Calculated properties

BAl3P2As2 (space group Cmm2); MS1; hole mass (harmonic mean over directions) 0.353 m_e
Ca5Se4Te (space group I4/m); PBEsol; hole mass (harmonic mean over directions) 0.371 m_e
carbon disulphide (space group Cmce); mBJ; hole mass (harmonic mean over directions) 2.342 m_e; median energy of the optical transitions 4.705 eV
W3MoS8 (space group Imm2), at 2 GPa; r²SCAN+rVV10; hole mass (harmonic mean over directions) 0.627 m_e
indium(III) sulfide (space group Cc), -4.5% axial strain in the [010] direction; r²SCAN; hole mass (harmonic mean over directions) 1.155 m_e; energy relative to the unstrained cell 3.991 meV/atom; uniaxial stress, positive in tension -0.968 GPa
powellite (calcium molybdate); PBEsol (remark: doubtful); hole mass (harmonic mean over directions) 2.087 m_e
HP1-silicon disulfide (space group P21/c), +2.4% shear, axes [010] and [100]; BLYP+D3; hole mass (harmonic mean over directions) 1.624 m_e; energy relative to the unstrained cell 0.651 meV/atom; shear stress 0.366 GPa
KPH (space group P1), under uniaxial strain of +3% in the [100] direction, other dimensions fixed; r²SCAN (remark: doubtful: this method may have relaxed the cell to another structure than the given one); hole mass (harmonic mean over directions) 2.140 m_e; energy relative to the unstrained cell 1.267 meV/atom; uniaxial stress, positive in tension 0.631 GPa